## reaction Ru(EtCp)2* → Ru(cyclo[C(CHCH3)CHCHCHCH])(EtCp)* + H* on Ru(10-11)
harmonic transition-state theory on r2SCAN+rVV10//rev-vdW-DF2 results
remark: the same calculation in rev-vdW-DF2 missed its lab check on barriers
log10 kf(200 °C) in s⁻¹: 10.7
log10 kf(300 °C) in s⁻¹: 11.1
log10 kf(400 °C) in s⁻¹: 11.4
log10 of the reverse rate coefficient in s⁻¹ per surface site at 300 °C, for unit coverages of the reacting species: -17.4
log10 of the reactive uptake coefficient per gas-surface collision at T = 300 °C: 0.0

## elementary step SiH₃SiH₂* + * → SiH₃* + SiH₂* on Mo(110)
harmonic transition-state theory on rev-vdW-DF2 results
remark: this method missed its lab check on barriers; the saddle is mainly another motion than the bond's breaking; further bonds break past the saddle
log10 kf(200 °C) in s⁻¹: 9.3
log10 kf(300 °C) in s⁻¹: 9.8
log10 kf(400 °C) in s⁻¹: 10.1
log10 of the reverse rate coefficient in s⁻¹ per surface site at 300 °C, for unit coverages of the reacting species: -5.0